Computed values

- monoclinic Li<sub>4</sub>TiOsO<sub>6</sub> (C2): HSE calculated band gap 2.18 eV
- monoclinic Ni(NH<sub>3</sub>)<sub>2</sub>Br<sub>2</sub> (C2/m): HSE calculated band gap 3.85 eV